DFT results

| compound | symmetry | system | functional | density of states within about 0.2 eV of the Fermi energy [states/eV per atom] | ΔE vs. the undeformed cell [meV atom⁻¹] | direction-averaged in-plane stress σip (positive for tension) [GPa] |
|---|---|---|---|---|---|---|
| Ti₃PtSi₄ | Pm, #6 | -1.5% (001) biaxial strain | DFT-PBE | 0.607 | 3.795 | -2.810 |